[r2SCAN+rVV10] hydrogenated amorphous silicon carbonitride (SiCN:H) with 39% H (modelled as Si36N22C28H54), one triplet O2 molecule, at one cell's bottleneck, centred 2.02 Å from the nearest atom of the undisturbed glass, closest contact O to H 2.09 Å (remark: not checked against measurements; the glass is a bond-switching model; the search can miss sites where the gas takes an electron or reacts): barrier to permeation (highest point of the easiest path through the glass, relative to the free gas) = 0.22 eV, barrier to diffusion (highest point of the easiest path through the glass, relative to the lowest site) = 0.42 eV, zero-point correction to the barrier to permeation = 0.04 eV